Computed values

r2SCAN meta-GGA predicts that CsRbMgPb (P4/nmm, #129) has a density of 3.55 g cm⁻³, an E_coh per atom of 1.67 eV per atom and a density of states at the Fermi level of 0.73 per eV per atom.

r2SCAN meta-GGA predicts that EuYON (P4/mmm, #123) has a ΔHf of -2.5 eV per atom.

r2SCAN meta-GGA gives V3Sn2Se2 (R-3m, #166) (no spin) an atomic volume of 19 Å^3/atom.

r2SCAN meta-GGA gives Ta3C2P (P6_3/mmc, #194) a K0 of 286 GPa.

r2SCAN meta-GGA gives Ti2Be3P (P6_3/mmc, #194) (no spin) an atomic volume of 11 Å^3/atom.

r2SCAN meta-GGA predicts that jadeite-type NaAlGe2O6 has a ΔHf of -2.3 eV per atom.

HSE06 with spin-orbit coupling predicts that PbLa2S4 (I-42d, #122) has an offset of the lowest direct bandgap above the fundamental bandgap (HSE06 hybrid functional with spin–orbit interaction) of 0.27 eV and a SOC-induced band gap narrowing (HSE06) of 0.25 eV.

r2SCAN meta-GGA gives Li4Os2O7 (P-1, #2) a density of 6.60 g cm⁻³, a decomposition energy ΔEd (compound minus competing phases) of 31 meV/atom and an E_coh per atom of 4.92 eV per atom.